[B3LYP-D4/C-PCM with no outer waters] [Zn(C6H8N3O2)(H2O)3]⁺ in aqueous solution, octahedral, singlet, ligand bound by 1 amine N, 1 carboxyl O and 1 ring N, protonated at ring N; ligand, in any protonation state: L-histidinate: Zn-N(ring) coordination bond length = 2.095 Å, bond length d(Zn–N) to the amine donor = 2.125 Å, r(Zn–O_carboxyl) = 2.138 Å, shortest Zn–O_w bond distance = 2.162 Å, maximum Zn–O(water) bond length = 2.209 Å